Simulation summary

CaCdGa3 in I-4m2 was studied in rev-vdW-DF2 (remark: doubtful: it includes the strain energy of another functional's geometry), where its enthalpy of formation equals -0.33 eV atom⁻¹.
In2S (indium(I) sulfide) in R-3m was studied in HISS, where its density of states within about 0.4 eV of the Fermi energy equals 0.285 states/eV per atom.